Simulation summary

[r²SCAN+rVV10] tetragonal TaSbO₄ [I4₁/amd]: net moment = 0.0 μB per atom
[optB86b-vdW] orthorhombic Ba₄Ga₃Si [Pmm2]: net moment = 0.0 μB per atom